Computed values

r²SCAN+rVV10 gives cerium-doped Hf0.5Zr0.5O2 in the polar Pca2_1 phase, Ce on 6.25% of cation sites ((001) film, +3% epitaxial strain, one Hf15Zr15Ce2O64 SQS supercell) (remark: not checked against measurements) an a-axis lattice parameter of 5.428 Å, a unit-cell parameter b of 5.219 Å and a c-axis length of 5.008 Å.